Compound, Space group, Theory, Cell volume per atom [Å^3/atom]
ordered Cs2HgAs0.5Sb0.5, "Amm2, orthorhombic", DFT-r2SCAN, 46.1